| Formula | Case | Functional | Mass density ρ [g/cm^3] | Effective frequency of the polar phonons [cm⁻¹] |
|---|---|---|---|---|
| monoclinic (P21/c) HfO2 with La on 6.25% of the cation sites and compensating vacancies on 1.56% of the O sites, with the dopants filling adjacent cation planes in turn, normal to the polar phase's b axis | stress-free, Hf30La2O63 cell | r2SCAN+rVV10 | 9.912 | 330 |
| polar orthorhombic (Pca21) HfO2 with Y on 12.5% of the cation sites and compensating vacancies on 3.12% of the O sites | (001) film at -2% biaxial strain, one quasi-random Hf28Y4O62 cell | r2SCAN+rVV10 | 9.988 | 305 |